## Sn3Ge5C2 (Imm2), P substituting for Ge (next to 2 Ge and 2 Sn), 1 in 25
PBEsol results
N(E) within ~0.4 eV of EF: 0.226 states/eV per atom

## HfTaGaC (P-3m1), In substituting for Ga, 1 in 8
optPBE-vdW results
N(E) within ~0.4 eV of EF: 0.323 states/eV per atom

## CaPt2ZnSi (P4/nmm, #129), neutral point defect Pt_Si, 30-atom cell
HSE12 results
N(E) within ~0.4 eV of EF: 0.321 states/eV per atom

## Mg14YMn (P-6m2), neutral Y-on-Mg antisite (next to 10 Mg, 1 Mn and 1 Y), 32-atom cell
BEEF-vdW results
N(E) within ~0.4 eV of EF: 0.586 states/eV per atom
electron spin polarization in an energy window around EF: -12.88 %
net spin magnetization integrated over the cell: 7.872 Bohr magnetons
maximum local spin moment: 3.836 Bohr magnetons

## Zr4ZnInC2 (P-6m2, #187), point defect Cd_Zn, 1 in 4
HISS results
N(E) within ~0.4 eV of EF: 0.367 states/eV per atom

## NiZnGa (P42/mmc, #131)
HSE12s results
N(E) within ~0.4 eV of EF: 0.261 states/eV per atom

## LaZr2CrN4 (P21/m, #11), neutral point defect La_Zr, 32-atom cell
r2SCAN results
N(E) within ~0.4 eV of EF: 0.421 states/eV per atom
electron spin polarization in an energy window around EF: -5.84 %
net spin magnetization integrated over the cell: 8.153 Bohr magnetons

## ordered CaZn2In0.5Ga1.5 (P-4m2, #115), neutral point defect V_Zn (site 1 of 3), 30-atom cell
HSE06 results
N(E) within ~0.4 eV of EF: 0.316 states/eV per atom